Calculations on Ga in place of Si at the interface of CoSi2(001) on Si(001), with half a plane of Co (1.69×10¹⁴ per cm²) with r2SCAN meta-GGA (remark: the contact is strongly strained; an idealized interface; this method failed its lab check) yield an energy relative to the main interface site (in place of Si, in the interior of Si) of 0.69 eV, an energy relative to the main interface site (in place of Si, in the seventh atomic layer of Si) of 0.65 eV, an energy relative to the main interface site (in place of Si, in the third atomic layer of Si) of 0.44 eV, an energy relative to the main interface site (in place of Si, in the second atomic layer of Si) of 0.23 eV, an energy relative to the main interface site (in place of Si, in the first atomic layer of Si) of 0.32 eV and an energy relative to the main interface site (as an interstitial, in the interface) of 0.10 eV. Calculations on Sn in place of Ge or Si at the interface of CoSi2(001) on Si0.5Ge0.5(001) (1.62×10¹⁴ per cm²) with HSE06 hybrid DFT (remark: the contact is strongly strained; an idealized interface; the same calculation in r2SCAN failed its lab check) yield an energy relative to the main interface site (in place of Si, in the interior of Si0.5Ge0.5) of 0.03 eV, an energy relative to the main interface site (in place of Si, in the third atomic layer of Si0.5Ge0.5) of 0.04 eV, an energy relative to the main interface site (in place of Si, in the second atomic layer of Si0.5Ge0.5) of 0.03 eV, an energy relative to the main interface site (in place of Ge, in the second atomic layer of Si0.5Ge0.5) of 0.00 eV and an energy relative to the main interface site (in place of Si, in the interior of CoSi2) of 0.87 eV. With r2SCAN meta-GGA, we obtain for interstitial copper at the interface of Si0.5Ge0.5 grown on (110)-oriented silicon (impurity sheet density 1.19×10¹⁴ cm⁻²) (remark: the alloy is an ordered stand-in) an energy relative to the main interface site (as an interstitial, in the interior of Si) of -0.01 eV, an energy relative to the main interface site (as an interstitial, in the interface) of 0.00 eV, an energy relative to the main interface site (in place of Ge, in the interior of Si0.5Ge0.5) of 0.17 eV, an energy relative to the main interface site (as an interstitial, in the interior of Si0.5Ge0.5) of 0.20 eV and an energy relative to the main interface site (in place of Si, in the interior of Si0.5Ge0.5) of 0.19 eV. With r2SCAN meta-GGA, we obtain for interstitial Cl at the Ti5Si3(0001)/Si0.5Ge0.5(111) interface (impurity sheet density 1.88×10¹⁴ cm⁻²) (remark: the contact is strongly strained; a lone dopant may differ; an idealized interface; this method failed its lab check) an energy relative to the main interface site (as an interstitial, in the interior of Si0.5Ge0.5) of 2.27 eV, an energy relative to the main interface site (as an interstitial, in the interface) of 0.00 eV and an energy relative to the main interface site (as an interstitial, in the interior of Ti5Si3) of -1.90 eV. Calculations on Na as an interstitial at the interface of β-Si3N4 on Si(111) (1.95×10¹⁴ per cm²) with r2SCAN meta-GGA (remark: another sort of site lies lower; an idealized interface; this method failed its lab check) yield an energy relative to the main interface site (as an interstitial, in the interior of Si) of 2.02 eV, an energy relative to the main interface site (in place of N, in the interface) of -0.28 eV and an energy relative to the main interface site (as an interstitial, in the interface) of 0.00 eV. Calculations on B in place of Si at the interface of SiO2 on Si(001), model with a dimer (1.69×10¹⁴ per cm²) with HSE06 hybrid DFT (remark: energies inside the insulator are largely the cost of charging the slab; an idealized interface; this method failed its lab check) yield an energy relative to the main interface site (in place of Si, in the interior of Si) of 0.18 eV and an energy relative to the main interface site (in place of Si, in the second atomic layer of Si) of 0.00 eV. With HSE06 hybrid DFT, we obtain for Zn in place of Ga at the interface of TiN(111) on GaN(10-10) (3.03×10¹⁴ per cm²) (remark: a lone dopant may differ; an idealized interface; the same calculation in r2SCAN failed its lab check on Si and Ge) an energy relative to the main interface site (in place of Ga, in the interior of GaN) of 2.00 eV, an energy relative to the main interface site (in place of Ga, in the third atomic layer of GaN) of 1.02 eV and an energy relative to the main interface site (in place of Ga, in the first atomic layer of GaN) of 0.00 eV. With r2SCAN meta-GGA, we obtain for Ge→N substitution at the NiGe(101)/Ge(111) junction interface (impurity sheet density 1.79×10¹⁴ cm⁻²) (remark: another sort of site lies lower; an idealized interface; this method failed its lab check) an energy relative to the main interface site (in place of Ge, in the interior of Ge) of 2.10 eV, an energy relative to the main interface site (in place of Ge, in the sixth atomic layer of Ge) of 2.02 eV, an energy relative to the main interface site (in place of Ge, in the third atomic layer of Ge) of 1.76 eV, an energy relative to the main interface site (in place of Ge, in the first atomic layer of Ge) of 1.06 eV, an energy relative to the main interface site (in place of Ge, in the first atomic layer of NiGe) of 0.00 eV and an energy relative to the main interface site (in place of Ge, in the interface) of 0.59 eV. Calculations on boron replacing silicon at the interface between type-A CoSi2(111) and Si(111) (impurity sheet density 1.95×10¹⁴ cm⁻²) with r2SCAN meta-GGA (remark: another sort of site lies lower; a nearly equal site gives another shift; the contact is strongly strained; a lone dopant may differ; an idealized interface; this method failed its lab check) yield an energy relative to the main interface site (in place of Co, in the interior of CoSi2) of 0.13 eV and an energy relative to the main interface site (in place of Si, in the interior of CoSi2) of 0.97 eV. Calculations on Pt in place of Sc at the interface of Sc3Si5(11-20) on Si(001) (1.12×10¹⁴ per cm²) with HSE06 hybrid DFT (remark: another sort of site lies lower; an idealized interface; the same calculation in r2SCAN failed its lab check) yield an energy relative to the main interface site (in place of Si, in the first atomic layer of Sc3Si5) of -0.60 eV, an energy relative to the main interface site (in place of Sc, in the interface) of 0.00 eV and an energy relative to the main interface site (in place of Sc, in the interior of Sc3Si5) of 1.01 eV. Calculations on Si→Sb substitution at the Sc3Si5(11-20)/Si(001) junction interface (impurity sheet density 1.12×10¹⁴ cm⁻²) with r2SCAN meta-GGA (remark: an idealized interface; this method failed its lab check) yield an energy relative to the main interface site (in place of Si, in the interior of Si) of 1.38 eV, an energy relative to the main interface site (in place of Si, in the seventh atomic layer of Si) of 1.33 eV, an energy relative to the main interface site (in place of Si, in the third atomic layer of Si) of 1.14 eV, an energy relative to the main interface site (in place of Si, in the first atomic layer of Si) of 0.00 eV, an energy relative to the main interface site (in place of Si, in the first atomic layer of Sc3Si5) of 0.16 eV and an energy relative to the main interface site (in place of Si, in the third atomic layer of Sc3Si5) of 0.19 eV. With HSE06 hybrid DFT, we obtain for Pb_Ge or Pb_Si at the Ge/Si0.25Ge0.75(001) heterointerface (impurity sheet density 1.59×10¹⁴ cm⁻²) (remark: the alloy is an ordered stand-in) an energy relative to the main interface site (in place of Si, in the interior of Si0.25Ge0.75) of 0.02 eV, an energy relative to the main interface site (in place of Ge, in the first atomic layer of Ge) of 0.01 eV, an energy relative to the main interface site (in place of Ge, in the second atomic layer of Ge) of 0.00 eV and an energy relative to the main interface site (in place of Ge, in the interior of Ge) of 0.01 eV.